DD-RSH-CAM run on orthorhombic Cu₂K₄AsSb in Amm2, orthorhombic, uniaxial strain ∥ [100]: -2% finished: calculated smallest direct gap = 2.233 eV
PBEsol+DMFT run on MnCoP2 in P4/mmm, at 6 GPa finished: largest lasting moment of a d shell in the paramagnet = 0.457 μB, largest instantaneous moment of a d shell = 1.908 μB, mass enhancement of the quasiparticles = 1.429
rMS-RPBEl run on tetragonal CoCaSb₂ in P4/nmm, tetragonal finished: magnetic moment = 0.16 μB per atom
mTASK run on TlNiAlF6 in P312, +3.6% biaxial strain in the (0001) plane finished: magnetic moment = 0.22 μB per atom
PET-OMat-S (machine-learned potential) run on AgAl2S4 in P-42m finished: volume = 22.5 Å³ per atom
PBEsol run on cubic Cr₃Ge in Fm3̄m, cubic, ε_biax = -1% in the (111) plane finished: volume = 11.8 Å³ per atom
BEEF-vdW run on tetragonal HgAgPS₄ in I4̄, tetragonal finished: formation energy = -0.21 eV per atom
optB86b-vdW run on cubic dinickel silicide in Fm3̄m, cubic, at the lattice parameters of Pd₂Si finished: density of states within about 0.2 eV of the Fermi level = 0.848 states/eV per atom, mean Fermi velocity = 3.934 10⁵ m/s, largest spin moment on one atom = 0.000 μB
HSE06 run on AlSiO3 in P-31m, -2% uniaxial strain along [1-100] finished: mean transverse strain = 0.471 %
r2SCAN run on Ba4Al6O12Te in I-43m finished: bulk modulus = 91 GPa
HSE06 run on tetragonal chromium monoselenide in I4̄m2, tetragonal finished: magnetic moment = 0.00 μB per atom
r2SCAN run on monoclinic AuNaS₂ in C2/m, monoclinic finished: electron effective mass = 0.29 electron masses
PET-OMat-S (machine-learned potential) run on trigonal AlGa₂N₃ in P3m1, trigonal, ε_biax = +2% in the (0001) plane finished: energy relative to the unstrained cell = 11.39 meV/atom, mean in-plane stress, positive in tension = 7.797 GPa
TM run on rhombohedral Hg₂Pb₃S₄Te in R3m, rhombohedral, at a pressure of 2 GPa finished: calculated band gap = 0.00 eV
PET-OMat-S (machine-learned potential) run on cubic GaPdRhFe in F4̄3m, cubic finished: volume = 14.0 Å³ per atom
r2SCAN+SOC run on MgNa2SnSe4 in I-4 finished: calculated band gap = 2.21 eV
r2SCAN run on MnAl2Pb in P63/mmc (remark: doubtful) finished: formation energy = 0.25 eV per atom
MS1 run on tetragonal CuMnYSb₂ in I4̄m2, tetragonal (remark: not the ground state) finished: density of states within about 0.2 eV of the Fermi level = 0.574 states/eV per atom, spin polarisation near the Fermi level = -46.37 %, largest spin moment on one atom = 3.673 μB
r2SCAN run on monoclinic NbTa₄CrB₆ in P2/m, monoclinic finished: elastic Debye temperature = 564.5 K
r2SCAN run on cubic VCuO₃ in Im3̄, cubic, -3% biaxial strain in (001), no Poisson relaxation finished: mean distance to the nearest neighbour = 1.899 Å, shortest distance from V to its first shell of neighbours = 1.852 Å, longest distance from V to its first shell of neighbours = 1.892 Å
PBEsol+DMFT run on tetragonal CoPtSr₂Si₂ in P4̄m2, tetragonal, ε_biax = -0.8% in the (001) plane finished: largest lasting moment of a d shell in the paramagnet = 0.202 μB, largest instantaneous moment of a d shell = 1.384 μB, mass enhancement of the quasiparticles = 1.175
r2SCAN run on Au2AgIn2Sn in R3m, -1.2% biaxial strain in the (0001) plane finished: strain normal to the (0001) plane = 1.494 %
PET-OMat-S (machine-learned potential) run on orthorhombic ZrCu₂Cs₂Te₄ in C222, orthorhombic, ε_biax = -2.25% in the (001) plane finished: energy relative to the unstrained cell = 4.989 meV/atom, mean in-plane stress, positive in tension = -1.074 GPa
evGW0@PBEsol run on monoclinic lead tetragermanate in C2, monoclinic, under uniaxial strain of +3.6% in the [100] direction, other dimensions fixed finished: calculated band gap = 5.32 eV
PBEsol run on orthorhombic Hg₃Mg₂SeSTe₃ in C222₁, orthorhombic, at the lattice parameters of Mg₂Cd₃SeSTe₃ finished: electron effective mass = 0.06 electron masses
HSE06 run on NiMnSb2O8 in Cmmm finished: calculated band gap = 1.59 eV
r2SCAN run on high-temperature tetragonal NiLa₂O₄, +5.4% [100]/[001] shear strain (remark: not the ground state) finished: mean distance to the nearest neighbour = 2.131 Å, shortest distance from Ni to its first shell of neighbours = 1.942 Å, longest distance from Ni to its first shell of neighbours = 1.943 Å
LDA run on TaIrCo4 in F-43m, -1.5% biaxial strain in the (001) plane (remark: doubtful) finished: magnetocrystalline anisotropy (positive for an easy axis) = -0.004 meV/atom, magnetocrystalline anisotropy per volume (positive for an easy axis) = -0.060 MJ/m³, orbital moment of the most magnetic element = 0.036 μB, energy relative to the unstrained cell = 7.929 meV/atom, mean in-plane stress, positive in tension = -7.828 GPa
WC run on tetragonal Ga₂In₄P₃As₃ in P4̄m2, tetragonal (remark: doubtful: the gap is so narrow that the bands may be crossed or inverted) finished: calculated band gap = 0.11 eV
r2SCAN run on monoclinic PbZnPt₃Sb in P2₁/m, monoclinic finished: volume = 19.7 Å³ per atom
AK13 run on scheelite strontium tungsten oxide, uniaxial strain ∥ [110]: +3% (remark: doubtful) finished: hole mass (harmonic mean over directions) = 3.228 m_e
BEEF-vdW run on monoclinic GeSi₅ in P2/c, monoclinic, ε_biax = +3% in the (001) plane (remark: doubtful: the gap is so narrow that the bands may be inverted) finished: hole mass (harmonic mean over directions) = 0.185 m_e